Calculated properties

Task: estimate the GAM result for tin replacing platinum in fluorite-type platinum dialuminide (1 of 16 replaced).
Answer: density of states within about 0.4 eV of the Fermi level 0.359 states/eV per atom

Q: What does BEEF-vdW give for orthorhombic VRuCoPt (space group #47)?
A: The density of states within about 0.4 eV of the Fermi level is 0.875 states/eV per atom.

Q: What does r²SCAN give for antimony replacing iridium in monoclinic RhIr2Te6 (space group #12) (1 of 12 replaced)?
A: The density of states within about 0.4 eV of the Fermi level is 0.314 states/eV per atom.

Task: estimate the optB86b-vdW result for hexagonal Sn2GeSi (space group #187).
Answer: density of states within about 0.4 eV of the Fermi level 0.075 states/eV per atom